{"formula": "K₂Nd₂IrO₇", "sg": "R3̄c", "xc": "r2SCAN meta-GGA", "nearest neighbours (Ir–O) [Å]": 1.93, "nearest neighbours (Nd–O) [Å]": 2.25, "nearest neighbours (K–O) [Å]": 2.67}
{"formula": "γ-diindium triselenide", "xc": "r²SCAN+rVV10", "mean phonon frequency (In) [cm-1]": 119, "mean phonon frequency (Se) [cm-1]": 140}